DFT results

* GaSrH5 (space group R-3c): HSE calculated band gap Eg 3.9 eV
* wurtz-stannite HgCu2SiSe4: HSE06 with spin-orbit coupling calculated band gap Eg 1.0 eV
* CaBaP2 (space group R-3m): r²SCAN calculated band gap Eg 0.0 eV
* BaGe2P2 (space group P42mc): HSE calculated band gap Eg 1.2 eV
* Li2Si (space group R-3m): r²SCAN+rVV10 calculated band gap Eg 0.0 eV
* GaIr6Hf (space group Fm-3m): r²SCAN calculated band gap Eg 0.0 eV
* Li4Ge5O12 (space group I2_12_12_1): r²SCAN calculated band gap Eg 3.5 eV
* K2Te2Se (space group Immm): HSE calculated band gap Eg 1.1 eV